Computed values

When LaRu2P2 in I4/mmm is calculated with BEEF-vdW, the volume is 18 Å³ per atom.

When rhombohedral RaSnCl6 in R-3 is calculated with DFT (PBEsol), the volume is 26 Å³ per atom.